crystal & symmetry & theory & heat of formation [eV atom⁻¹] \\
\hline
Bi2Sb2STe3Se2 & Pm & PET-OMAD-S+D3(BJ) (machine-learned potential) & -0.25 \\